Simulation summary

trigonal mercuric selenide (HgSe) (P3221, no. 154), +0.8% uniaxial strain along [1-100]
functional: DFT-r2SCAN
remark: doubtful: two programs disagree under PBEsol
hole mass (harmonic mean over directions): 1.410 m_e
measured: unstrained HgSe (zinc blende, F-43m): hole mass 0.78 m_e (single value)

cubic HgBe3S4 (P-43m, no. 215), on the lattice of Be3HgSe4
functional: DFT-PBEsol
hole mass (harmonic mean over directions): 0.467 m_e
shear modulus (Hill average): 33.85 GPa
Young's modulus (Hill average): 79.83 GPa
elastic constant C11: 80.47 GPa
elastic constant C12: 21.98 GPa

3C-SiC (F-43m), +2% biaxial strain in the (111) plane
functional: GLLB-SC
hole mass (harmonic mean over directions): 0.614 m_e
measured: unstrained SiC (3C, F-43m): hole mass 0.45 m_e

hexagonal LiGeP (P63mc, no. 186)
functional: DFT-r2SCAN
hole mass (harmonic mean over directions): 0.478 m_e

triclinic C18H10Cl2 (P-1, no. 2), at 1 GPa
functional: r2SCAN+D3(BJ)
hole mass (harmonic mean over directions): 2.756 m_e

KLuO2 (P63/mmc)
functional: DFT-r2SCAN
hole mass (harmonic mean over directions): 1.292 m_e

triclinic PSiF7 (P-1, no. 2)
functional: rVV10
remark: doubtful
hole mass (harmonic mean over directions): 8.952 m_e

cubic NaRb2NF6 (Fm-3m, no. 225)
functional: DFT-PBEsol
remark: doubtful
hole mass (harmonic mean over directions): 6.596 m_e

Pb4CdS2Se3 (R-3m), on the lattice of Pb4MgS2Se3
functional: AM05+U
hole mass (harmonic mean over directions): 0.181 m_e

BaCdAsF (P4/nmm), +1.5% uniaxial strain along [001]
functional: PBEsol+D3(BJ)
hole mass (harmonic mean over directions): 0.347 m_e
energy relative to the unstrained cell: 0.577 meV/atom
uniaxial stress, positive in tension: 0.668 GPa

rhombohedral ZnNa4Sb2 (R-3m, no. 166)
functional: DFT-PBEsol
hole mass (harmonic mean over directions): 0.545 m_e

Y2WO6 (C2/m)
functional: DFT-r2SCAN
remark: doubtful
hole mass (harmonic mean over directions): 2.347 m_e

K2Li2HfS4 (C2/m), on the lattice of K2Li2HfSe4
functional: DFT-HSE06
remark: doubtful
hole mass (harmonic mean over directions): 0.788 m_e

triclinic C16Cl8N2 (P-1, no. 2)
functional: rVV10
remark: doubtful
hole mass (harmonic mean over directions): 4.512 m_e

rhombohedral Sc2Se2Te (R3m, no. 160)
functional: r2SCAN+rVV10
hole mass (harmonic mean over directions): 0.479 m_e

orthorhombic ScGaIn4As6 (Pmm2, no. 25)
functional: v2-sregTM
hole mass (harmonic mean over directions): 0.265 m_e

tetragonal Cu6PNbS8 (P-4m2, no. 115)
functional: DFT-r2SCAN
hole mass (harmonic mean over directions): 0.970 m_e

orthorhombic CHN
functional: r2SCAN+D3(BJ)
remark: doubtful
hole mass (harmonic mean over directions): 2.817 m_e

rhombohedral Cd2Mg2S3Se (R3m, no. 160)
functional: DFT-PBEsol
hole mass (harmonic mean over directions): 0.409 m_e

rhombohedral zinc metasilicate (ZnSiO3) (R32, no. 155)
functional: PBEsol+D3
remark: doubtful
hole mass (harmonic mean over directions): 1.283 m_e

orthorhombic SnNaScS4 (Imma, no. 74)
functional: DFT-PBEsol
remark: doubtful
hole mass (harmonic mean over directions): 1.002 m_e

monoclinic Al2Au2SeS3 (C2, no. 5), on the lattice of Ag2Al2SeS3
functional: PBEsol+D3
hole mass (harmonic mean over directions): 0.622 m_e

trigonal Sn2TeS6 (P-31m, no. 162)
functional: r2SCAN+D3(BJ)
hole mass (harmonic mean over directions): 1.377 m_e
shear modulus (Hill average): 19.34 GPa
Young's modulus (Hill average): 48.61 GPa
elastic constant C11: 115.3 GPa
elastic constant C12: 36.68 GPa

CO2 (Pa-3), at 1.5 GPa
functional: r2SCAN+D3(BJ)
remark: doubtful
hole mass (harmonic mean over directions): 3.811 m_e